First-principles data

crystal & symmetry & case & theory & remark & work function [eV] \\
\hline
Cu$_8$Al & - & thin (100)-oriented layer, thickness ≈ 8 Å, indexed as {110} in the underlying cubic cell, Ni substituted for the outermost Cu & DFT-LDA & - & 4.76 \\
CrPd$_2$O$_6$ & - & nanosheet & TPSS & - & 7.32 \\
ZrMnPt2 & I4/mmm & (100) surface, 12.0 Å film & DFT (PBEsol) & - & 4.27 \\
In$_2$Ga$_2$BAs$_5$(100) slab & I$\bar{4}$m2, no. 119 & 5.9 Å thick & r2SCAN meta-GGA & doubtful & 4.85 \\
Nb$_2$VSe$_4$(010) slab & C2/m, no. 12 & 8.6 Å thick & r2SCAN meta-GGA & not the ground state & 4.53 \\
WNi3Zn2 & P4/mmm & (110) surface, 11.3 Å film & r²SCAN+rVV10 & - & 4.67 \\
NbMoS$_3$Se & - & nanosheet & DFT-LDA & doubtful & 6.05 \\
SmCu2Sn2 & P4/nmm & (100) surface, 6.6 Å film & DFT (PBEsol) & - & 3.77 \\
HfCo$_2$P$_2$(10$\bar{1}$1) slab & P$\bar{3}$m1, no. 164 & 13.9 Å thick & HISS & - & 4.64 \\
La2PtPd & - & (11-20) film, about 8 Å thick ({110} on the underlying cubic axes), with Lu for the outermost La & HSE06 hybrid DFT & - & 3.68 \\
TaMo$_{10}$(110) slab & C2/m, no. 12 & 12.4 Å thick & optPBE-vdW & - & 4.21 \\
Si$_3$CGe$_2$(11$\bar{2}$0) slab & P3m1, no. 156 & 5.5 Å thick & r2SCAN meta-GGA & - & 5.03 \\
Mg$_2$Pd$_3$Sn(10$\bar{1}$0) slab & P$\bar{3}$m1, no. 164 & 11.7 Å thick & HSE06 hybrid DFT & - & 3.63 \\
TiPdSi(010) slab & Pnma, no. 62 & 3.7 Å thick & r2SCAN meta-GGA & - & 4.48 \\
Hf$_2$TiTe$_6$ & C2/m, no. 12 & nanosheet, layer count 2 & rVV10 & - & 4.96 \\
ScRhAs(001) slab & Pnma, no. 62 & 15.0 Å thick & r2SCAN meta-GGA & - & 3.44 \\
CoPdNi$_2$(100) slab & I$\bar{4}$m2, no. 119 & 5.4 Å thick & HSE06 hybrid DFT & - & 4.28 \\
Y$_2$RhSi$_2$(010) slab & C2/m, no. 12 & 8.3 Å thick & WC & - & 3.32 \\
MgTi$_4$O$_8$(001) slab & F$\bar{4}$3m, no. 216 & 4.2 Å thick & DFT (PBEsol) & - & 3.29 \\
CuSnSb(110) slab & F$\bar{4}$3m, no. 216 & 6.9 Å thick & HSE06 hybrid DFT & - & 4.42 \\
TiVC2 & P63/mmc & (11-20) surface, 7.4 Å film & WC & - & 3.61 \\
Zr4PtSi & P4/mcc & (101) surface, 4.2 Å film & HSE12 & - & 3.70 \\
Mn2Fe5Co & P3m1 & (11-20) surface, 6.1 Å film & DFT (PBEsol) & doubtful & 4.18 \\
YScMn$_2$CSi$_2$(010) slab & Cm, no. 8 & 9.2 Å thick & r²SCAN+rVV10 & - & 3.97 \\
Pt4S2Se3Te3 & - & Br substituting for Te (site 1 of 3) in a sheet, 1 in 6 & rVV10 & doubtful & 4.38 \\
CrMn$_2$Ga(110) slab & P4/mmm, no. 123 & 6.0 Å thick & r2SCAN meta-GGA & doubtful & 4.29 \\
PdZn$_5$(010) slab & Amm2, no. 38 & 7.0 Å thick & r2SCAN meta-GGA & - & 4.31 \\
MgY$_3$N & - & thin (10$\bar{1}$0)-oriented layer, thickness ≈ 8 Å, indexed as {211} in the underlying cubic cell, Sc substituted for the outermost Y & HSE06 hybrid DFT & doubtful: this k-mesh is coarse for a metal & 3.01 \\
SrNi4Sn2 & - & (101) film, about 8 Å thick, with Pd for the outermost Ni & DFT (PBEsol) & - & 3.75 \\
Mg$_6$Bi$_2$N(111) slab & Fm$\bar{3}$m, no. 225 & 15.6 Å thick & DFT (PBEsol) & - & 3.53 \\
TiRuPtAl(110) slab & P4mm, no. 99 & 11.1 Å thick & r²SCAN+D3(BJ) & - & 4.57 \\
CoPtNi$_2$Si$_5$(11$\bar{2}$0) slab & P3m1, no. 156 & 7.5 Å thick & DFT (PBEsol) & - & 4.89 \\